formula	space group	theory	result
GaTl3Na2I6	C2/m	r2SCAN+rVV10	mean atoms-in-molecules (AIM) basin volume for Na 10.4 Å³; mean atoms-in-molecules (AIM) basin volume for Tl 33.4 Å³; mean atoms-in-molecules (AIM) basin volume for Ga 24.6 Å³; mean atoms-in-molecules (AIM) basin volume for I 50.9 Å³
Cs2TcBrCl5	I4mm	r2SCAN+rVV10	effective mass of electrons 4.80 m_e